Simulation summary

C1 N4 Si2 in Aea2, No. 41, Cu atom occupying a Si lattice site
functional: r2SCAN with HSE06 band edges
remark: the carriers may be the host's own; a charge may not be stable; this method missed its lab check
lowest stable charge state q: -3 e

Al3 N4 Y1 in Cm, No. 8, Pt atom occupying an Y lattice site, alloy with an ordered atomic arrangement
functional: HSE06
remark: a charge may not be stable
lowest stable charge state q: -3 e

zircon (ZrSiO4), Ru at an interstitial site
functional: r2SCAN with HSE06 band edges
remark: a lower state may be missing
lowest stable charge state q: -2 e

baddeleyite (ZrO2), Re atom occupying a Zr lattice site
functional: r2SCAN with HSE06 band edges
lowest stable charge state q: -3 e

Al7 B1 N8 in Cm, No. 8, Ce atom occupying an Al lattice site, atomically ordered alloy, substitution at the 4b Wyckoff site, 4 neighbouring N atoms, average site–N distance 1.90 Å
functional: DD-RSH-CAM
remark: the carriers may be the host's own; a charge may not be stable; not checked against measurements
lowest stable charge state q: -2 e

C-type La2O3, Pd at an interstitial site
functional: r2SCAN with HSE06 band edges
remark: a further charge may be stable; a lower state may be missing; a charge may not be stable
lowest stable charge state q: -3 e